Computed values

Na₂InGaTe₄ (space group I-42m) / PET-MAD-S 1.6 (machine-learned potential) / lowest zone-centre optic mode frequency (negative when imaginary) 43.22 cm⁻¹